Relaxed structures from a DFT study of CO2 adsorbed on Mo(321) precovered with 9.0 CO per nm²

They can include metastable forms and reference structures, such as a clean host or a free molecule. Learned potentials proposed many of the starting structures, and made any amorphous part.

A slab (C11Mo66O12), relaxed in rev-vdW-DF2 with the first 30 atoms held:
89
Lattice="9.9571 0 0 -1.9914 11.1768 0 0 0 25" pbc="T T F"
Mo 0 0 6
Mo 7.966 1.863 6
Mo 5.974 3.726 6
Mo 3.983 5.588 6
Mo 1.991 7.451 6
Mo 0 9.314 6
Mo 2.987 0.532 6.841
Mo 0.996 2.395 6.841
Mo 8.961 4.258 6.841
Mo 6.97 6.121 6.841
Mo 4.978 7.983 6.841
Mo 2.987 9.846 6.841
Mo 5.974 1.065 7.683
Mo 3.983 2.927 7.683
Mo 1.991 4.79 7.683
Mo 0 6.653 7.683
Mo 7.966 8.516 7.683
Mo 5.974 10.379 7.683
Mo 8.961 1.597 8.525
Mo 6.97 3.46 8.525
Mo 4.978 5.322 8.525
Mo 2.987 7.185 8.525
Mo 0.996 9.048 8.525
Mo -0.996 10.911 8.525
Mo 3.983 0.266 9.366
Mo 1.991 2.129 9.366
Mo 0 3.992 9.366
Mo 7.966 5.854 9.366
Mo 5.974 7.717 9.366
Mo 3.983 9.58 9.366
Mo 6.97 0.789 10.191
Mo 4.967 2.671 10.199
Mo 2.98 4.525 10.198
Mo 1 6.381 10.188
Mo -0.982 8.245 10.188
Mo 6.982 10.083 10.201
Mo 4.013 6.907 11.02
Mo 0.04 10.633 11.036
Mo 0.044 1.316 11.054
Mo 8.006 3.18 11.069
Mo 5.999 5.047 11.087
Mo 2.024 8.776 11.099
Mo 4.992 0.011 11.889
Mo 3.038 1.856 11.924
Mo 1.014 3.727 11.853
Mo -0.975 5.556 11.911
Mo 6.969 7.414 11.92
Mo 4.968 9.288 11.916
Mo 8.022 0.472 12.653
Mo 6.027 2.325 12.695
Mo 4.017 4.249 12.727
Mo -0.013 7.899 12.665
Mo 7.959 9.765 12.699
Mo 2.047 6.057 12.788
Mo 0.938 0.971 13.547
Mo 3.006 8.506 13.497
Mo 8.889 2.878 13.574
Mo 6.929 4.755 13.57
Mo 4.949 6.694 13.571
Mo 1.004 10.377 13.68
C 7.309 1.705 14.429
Mo 1.779 3.349 14.354
C 5.236 3.662 14.393
Mo -0.268 5.328 14.417
Mo 7.896 7.249 14.406
Mo 6.001 9.233 14.401
Mo 4.014 10.992 14.361
Mo 3.884 1.932 14.539
C -0.212 8.895 14.557
C 7.585 10.992 14.607
C 1.626 6.641 14.66
C 3.093 0.051 15.455
C 5.708 7.068 15.486
O 6.94 1.298 15.581
O 5.019 3.264 15.607
O -0.762 8.537 15.612
C 0.531 2.488 15.713
O 7.045 10.624 15.668
C 8.309 4.887 15.838
O 1.227 6.71 15.797
C 3.63 9.642 15.838
O 4.749 6.385 15.89
C 2.429 4.177 16.125
O 6.583 7.831 16.088
O 3.267 0.732 16.437
O -0.025 2.103 16.668
O 7.63 4.633 16.757
O 3.415 8.966 16.763
O 2.719 4.544 17.173

A slab (C11Mo66O12), relaxed in rev-vdW-DF2 with the first 30 atoms held:
89
Lattice="9.9571 0 0 -1.9914 11.1768 0 0 0 25" pbc="T T F"
Mo 0 0 6
Mo 7.966 1.863 6
Mo 5.974 3.726 6
Mo 3.983 5.588 6
Mo 1.991 7.451 6
Mo 0 9.314 6
Mo 2.987 0.532 6.841
Mo 0.996 2.395 6.841
Mo 8.961 4.258 6.841
Mo 6.97 6.121 6.841
Mo 4.978 7.983 6.841
Mo 2.987 9.846 6.841
Mo 5.974 1.065 7.683
Mo 3.983 2.927 7.683
Mo 1.991 4.79 7.683
Mo 0 6.653 7.683
Mo 7.966 8.516 7.683
Mo 5.974 10.379 7.683
Mo 8.961 1.597 8.525
Mo 6.97 3.46 8.525
Mo 4.978 5.322 8.525
Mo 2.987 7.185 8.525
Mo 0.996 9.048 8.525
Mo -0.996 10.911 8.525
Mo 3.983 0.266 9.366
Mo 1.991 2.129 9.366
Mo 0 3.992 9.366
Mo 7.966 5.854 9.366
Mo 5.974 7.717 9.366
Mo 3.983 9.58 9.366
Mo 6.961 10.109 10.149
Mo 6.974 0.791 10.196
Mo 4.996 2.631 10.2
Mo 2.995 4.52 10.2
Mo 0.995 6.394 10.191
Mo -1.009 8.244 10.187
Mo 8.018 3.196 11.031
Mo 1.994 8.778 11.04
Mo -0.005 10.64 11.027
Mo 0.024 1.331 11.066
Mo 6.023 5.039 11.059
Mo 4.013 6.929 11.089
Mo 6.973 7.436 11.847
Mo 2.981 1.818 11.904
Mo 1.051 3.741 11.884
Mo -0.925 5.59 11.917
Mo 4.989 9.3 11.922
Mo 2.984 11.116 11.953
Mo 8.04 0.499 12.672
Mo 6.01 2.296 12.703
Mo 4.076 4.174 12.663
Mo 2.07 6.085 12.725
Mo 0.039 7.964 12.711
Mo 7.939 9.766 12.728
Mo 1.04 1.119 13.546
Mo 6.912 4.664 13.548
Mo 0.727 10.359 13.489
Mo 4.885 6.618 13.558
Mo 9.071 2.965 13.672
Mo 2.949 8.697 13.758
Mo 7.714 7.021 14.349
Mo 4.129 1.649 14.38
Mo 2.105 3.551 14.38
C 3.324 5.409 14.386
C 1.317 7.45 14.437
Mo 5.907 9.12 14.411
Mo -0.065 5.675 14.522
C 5.641 3.452 14.622
Mo 4.433 11.08 14.551
C 8.031 1.489 14.653
C 2.384 10.621 14.696
C -1.787 10.32 14.777
O -0.617 10.853 15.164
C 9.206 3.796 15.457
C 3.819 8.246 15.53
O 3.001 5.018 15.576
O 1.029 6.998 15.616
O 5.093 3.083 15.678
C 6.503 6.089 15.686
O 7.258 10.145 15.668
O 4.665 0.124 15.825
O 7.514 1.198 15.762
C 1.979 2.355 16.031
C 8.401 7.734 16.155
O -0.603 4.441 16.464
O 5.959 5.699 16.646
O 4.145 8.079 16.646
O 1.943 1.823 17.057
O -1.245 8.03 17.22

A slab (C11Mo66O12), relaxed in rev-vdW-DF2 with the first 30 atoms held:
89
Lattice="9.9571 0 0 -1.9914 11.1768 0 0 0 25" pbc="T T F"
Mo 0 0 6
Mo 7.966 1.863 6
Mo 5.974 3.726 6
Mo 3.983 5.588 6
Mo 1.991 7.451 6
Mo 0 9.314 6
Mo 2.987 0.532 6.841
Mo 0.996 2.395 6.841
Mo 8.961 4.258 6.841
Mo 6.97 6.121 6.841
Mo 4.978 7.983 6.841
Mo 2.987 9.846 6.841
Mo 5.974 1.065 7.683
Mo 3.983 2.927 7.683
Mo 1.991 4.79 7.683
Mo 0 6.653 7.683
Mo 7.966 8.516 7.683
Mo 5.974 10.379 7.683
Mo 8.961 1.597 8.525
Mo 6.97 3.46 8.525
Mo 4.978 5.322 8.525
Mo 2.987 7.185 8.525
Mo 0.996 9.048 8.525
Mo -0.996 10.911 8.525
Mo 3.983 0.266 9.366
Mo 1.991 2.129 9.366
Mo 0 3.992 9.366
Mo 7.966 5.854 9.366
Mo 5.974 7.717 9.366
Mo 3.983 9.58 9.366
Mo 0.963 6.392 10.13
Mo 6.981 0.784 10.204
Mo 4.983 2.671 10.211
Mo 2.988 4.511 10.188
Mo -0.999 8.252 10.18
Mo 6.987 10.089 10.187
Mo 5.994 5.054 11.037
Mo 3.988 6.916 10.995
Mo 0.066 1.312 11.064
Mo 8.011 3.201 11.088
Mo 2.018 8.797 11.073
Mo 0.052 10.657 11.064
Mo 5.015 0.001 11.917
Mo 3.069 1.856 11.937
Mo 1.026 3.693 11.864
Mo 8.939 5.593 11.88
Mo 6.977 7.416 11.938
Mo 4.963 9.269 11.916
Mo 8.065 0.444 12.632
Mo 1.917 6.079 12.571
Mo 6.093 2.342 12.734
Mo 0.062 7.957 12.693
Mo 8.006 9.775 12.705
Mo 4.061 4.241 12.784
Mo 8.916 2.926 13.544
Mo 4.723 6.665 13.453
Mo 2.958 8.51 13.599
Mo 0.976 1.042 13.669
Mo 1.103 10.388 13.718
Mo 6.923 4.982 13.796
Mo 2.053 3.651 14.347
Mo -0.047 5.348 14.3
C 2.965 5.606 14.318
C 7.366 1.639 14.364
Mo 6.116 9.104 14.388
Mo 4.129 10.941 14.388
Mo 3.978 1.895 14.502
C 5.414 3.635 14.458
Mo 8.453 7.371 14.576
C 7.701 10.767 14.615
C 6.405 6.914 14.654
C 0.257 8.816 14.714
O 3.358 6.625 15.099
C 0.416 1.839 15.438
C 3.046 0.14 15.458
O 7.035 1.227 15.553
O 5.006 3.241 15.622
C 7.515 4.485 15.672
O 7.149 10.487 15.696
O 6.64 7.59 15.807
O -0.283 8.497 15.813
C 3.811 9.656 15.941
C 1.163 4.678 16.08
O 3.243 0.798 16.449
O 0.332 5.563 16.432
O 0.04 1.994 16.532
O 2.041 3.989 16.62
O 7.678 4.227 16.787
O 3.653 9.024 16.902

A slab (C11Mo66O12), relaxed in rev-vdW-DF2 with the first 30 atoms held:
89
Lattice="9.9571 0 0 -1.9914 11.1768 0 0 0 25" pbc="T T F"
Mo 0 0 6
Mo 7.966 1.863 6
Mo 5.974 3.726 6
Mo 3.983 5.588 6
Mo 1.991 7.451 6
Mo 0 9.314 6
Mo 2.987 0.532 6.841
Mo 0.996 2.395 6.841
Mo 8.961 4.258 6.841
Mo 6.97 6.121 6.841
Mo 4.978 7.983 6.841
Mo 2.987 9.846 6.841
Mo 5.974 1.065 7.683
Mo 3.983 2.927 7.683
Mo 1.991 4.79 7.683
Mo 0 6.653 7.683
Mo 7.966 8.516 7.683
Mo 5.974 10.379 7.683
Mo 8.961 1.597 8.525
Mo 6.97 3.46 8.525
Mo 4.978 5.322 8.525
Mo 2.987 7.185 8.525
Mo 0.996 9.048 8.525
Mo -0.996 10.911 8.525
Mo 3.983 0.266 9.366
Mo 1.991 2.129 9.366
Mo 0 3.992 9.366
Mo 7.966 5.854 9.366
Mo 5.974 7.717 9.366
Mo 3.983 9.58 9.366
Mo 6.959 10.106 10.13
Mo 6.977 0.793 10.183
Mo 4.988 2.649 10.189
Mo 2.999 4.51 10.202
Mo 0.996 6.393 10.216
Mo -0.991 8.245 10.181
Mo 8 3.197 11.029
Mo 4.012 6.909 11.007
Mo 0.028 1.333 11.089
Mo 6.026 5.055 11.07
Mo 2.036 8.775 11.071
Mo 0.043 10.627 11.085
Mo 4.965 0.004 11.922
Mo 2.978 1.847 11.94
Mo 1.031 3.74 11.906
Mo -0.965 5.543 11.922
Mo 7.018 7.427 11.884
Mo 5.009 9.308 11.916
Mo 7.985 0.492 12.653
Mo 6.057 2.375 12.682
Mo 4.042 4.193 12.694
Mo 2.07 6.095 12.694
Mo 0.004 7.951 12.736
Mo 7.951 9.828 12.669
Mo 1.065 1.049 13.56
Mo 6.984 4.759 13.606
Mo 4.944 6.649 13.592
Mo 2.905 8.522 13.567
Mo 0.957 10.374 13.564
Mo 9.084 2.89 13.686
Mo 7.874 7.242 14.264
Mo 5.864 9.05 14.313
Mo 1.977 3.659 14.384
Mo 4.026 1.76 14.476
C 3.428 5.523 14.478
Mo -0.141 5.63 14.52
C 1.253 7.494 14.466
Mo 4.015 10.947 14.456
C 7.789 1.393 14.573
C 5.527 3.204 14.642
C -1.577 9.874 14.697
O -0.675 10.72 15.163
C 0.056 3.023 15.427
O 6.142 3.948 15.44
C 5.635 6.804 15.493
O 7.734 9.075 15.545
O 2.934 5.134 15.579
O 0.946 7.095 15.638
O 7.335 1.094 15.688
C 4.044 0.18 15.838
C 3.981 9.55 15.913
C 8.713 5.354 16.234
C 3.643 2.546 16.295
O 0.79 3.047 16.39
O 5.822 6.765 16.651
O 1.684 10.831 16.823
O 3.852 8.92 16.888
O 8.194 5.207 17.251
O 3.597 2.887 17.393

A slab (C11Mo66O12), relaxed in rev-vdW-DF2 with the first 30 atoms held:
89
Lattice="9.9571 0 0 -1.9914 11.1768 0 0 0 25" pbc="T T F"
Mo 0 0 6
Mo 7.966 1.863 6
Mo 5.974 3.726 6
Mo 3.983 5.588 6
Mo 1.991 7.451 6
Mo 0 9.314 6
Mo 2.987 0.532 6.841
Mo 0.996 2.395 6.841
Mo 8.961 4.258 6.841
Mo 6.97 6.121 6.841
Mo 4.978 7.983 6.841
Mo 2.987 9.846 6.841
Mo 5.974 1.065 7.683
Mo 3.983 2.927 7.683
Mo 1.991 4.79 7.683
Mo 0 6.653 7.683
Mo 7.966 8.516 7.683
Mo 5.974 10.379 7.683
Mo 8.961 1.597 8.525
Mo 6.97 3.46 8.525
Mo 4.978 5.322 8.525
Mo 2.987 7.185 8.525
Mo 0.996 9.048 8.525
Mo -0.996 10.911 8.525
Mo 3.983 0.266 9.366
Mo 1.991 2.129 9.366
Mo 0 3.992 9.366
Mo 7.966 5.854 9.366
Mo 5.974 7.717 9.366
Mo 3.983 9.58 9.366
Mo 6.952 10.115 10.148
Mo 6.979 0.796 10.185
Mo 4.991 2.644 10.18
Mo 3.006 4.511 10.187
Mo 0.993 6.393 10.215
Mo -0.994 8.25 10.185
Mo 8.004 3.183 11.024
Mo 4.014 6.915 11.008
Mo 0.035 1.319 11.077
Mo 6.032 5.053 11.063
Mo 2.031 8.774 11.076
Mo 0.038 10.626 11.085
Mo 2.968 1.842 11.925
Mo 1.023 3.738 11.909
Mo -0.966 5.554 11.917
Mo 7.014 7.428 11.894
Mo 5.009 9.308 11.885
Mo 2.989 11.164 11.913
Mo 4.043 4.199 12.648
Mo 8.005 0.515 12.748
Mo 6.03 2.373 12.678
Mo 2.089 6.085 12.696
Mo -0.004 7.946 12.746
Mo 7.952 9.819 12.684
Mo 1.069 1.048 13.558
Mo 9.137 2.948 13.616
Mo 6.989 4.716 13.596
Mo 4.963 6.634 13.587
Mo 2.909 8.508 13.562
Mo 0.916 10.367 13.57
Mo 7.877 7.228 14.288
Mo 4.024 1.741 14.385
Mo 2.028 3.653 14.421
Mo 5.811 9.01 14.399
Mo 3.827 10.871 14.399
C 3.463 5.457 14.46
Mo -0.133 5.622 14.515
C 1.275 7.443 14.458
C 7.778 1.052 14.678
C 5.553 3.117 14.699
C -1.552 9.849 14.714
O -0.668 10.728 15.172
C 0.109 2.946 15.358
O 6.159 3.892 15.459
C 5.618 6.78 15.518
O 3.021 5.067 15.593
O 0.985 7.053 15.64
O 7.813 9.023 15.566
O 7.485 1.112 15.838
C 2.384 10.707 15.82
C 8.74 5.322 16.238
C 4.918 9.462 16.201
C 3.653 2.298 16.309
O 0.877 3.01 16.309
O 5.784 6.604 16.668
O 1.782 10.456 16.794
O 8.236 5.157 17.26
O 4.666 9.476 17.331
O 3.608 2.55 17.43

A slab (C10Mo66O10), relaxed in rev-vdW-DF2 with the first 30 atoms held:
86
Lattice="9.9571 0 0 -1.9914 11.1768 0 0 0 25" pbc="T T F"
Mo 0 0 6
Mo 7.966 1.863 6
Mo 5.974 3.726 6
Mo 3.983 5.588 6
Mo 1.991 7.451 6
Mo 0 9.314 6
Mo 2.987 0.532 6.841
Mo 0.996 2.395 6.841
Mo 8.961 4.258 6.841
Mo 6.97 6.121 6.841
Mo 4.978 7.983 6.841
Mo 2.987 9.846 6.841
Mo 5.974 1.065 7.683
Mo 3.983 2.927 7.683
Mo 1.991 4.79 7.683
Mo 0 6.653 7.683
Mo 7.966 8.516 7.683
Mo 5.974 10.379 7.683
Mo 8.961 1.597 8.525
Mo 6.97 3.46 8.525
Mo 4.978 5.322 8.525
Mo 2.987 7.185 8.525
Mo 0.996 9.048 8.525
Mo -0.996 10.911 8.525
Mo 3.983 0.266 9.366
Mo 1.991 2.129 9.366
Mo 0 3.992 9.366
Mo 7.966 5.854 9.366
Mo 5.974 7.717 9.366
Mo 3.983 9.58 9.366
Mo 6.975 0.781 10.194
Mo 4.995 2.635 10.197
Mo 2.996 4.52 10.203
Mo 0.993 6.398 10.206
Mo -0.999 8.236 10.187
Mo 6.968 10.108 10.196
Mo 8.018 3.193 11.041
Mo 1.996 8.775 11.043
Mo -0.014 10.643 10.995
Mo 0.029 1.344 11.07
Mo 6.027 5.038 11.062
Mo 4.017 6.917 11.089
Mo 6.999 7.434 11.831
Mo 2.984 1.84 11.891
Mo 1.036 3.752 11.896
Mo -0.926 5.589 11.93
Mo 4.965 9.296 11.923
Mo 2.985 11.129 11.937
Mo 8.047 0.493 12.699
Mo 6.002 2.295 12.708
Mo 4.069 4.177 12.663
Mo 2.062 6.083 12.748
Mo 0.043 8 12.73
Mo 7.953 9.77 12.721
Mo 0.773 10.44 13.425
Mo 1.006 1.056 13.484
Mo 6.909 4.673 13.549
Mo 4.875 6.602 13.56
Mo 9.051 2.955 13.699
Mo 2.911 8.7 13.799
Mo 7.756 7.131 14.311
Mo 5.885 9.039 14.264
Mo 4.119 1.646 14.392
Mo 2.09 3.51 14.364
C 3.314 5.386 14.397
Mo -0.074 5.689 14.531
C 1.304 7.448 14.469
C 5.666 3.457 14.646
Mo 4.454 11.06 14.573
C 8.164 1.377 14.699
C 2.38 10.614 14.736
C 9.118 3.83 15.459
O 2.981 4.978 15.58
O 0.961 7.031 15.648
C 3.736 8.277 15.595
O 5.108 3.078 15.691
C 8.1 8.597 15.678
O 4.668 0.137 15.847
O 7.663 1.05 15.81
C 1.756 2.09 15.779
C 6.704 6.177 15.776
O -0.681 4.492 16.456
O -1.597 9.361 16.518
O 1.547 1.351 16.661
O 6.17 5.786 16.735
O 4.059 8.078 16.701
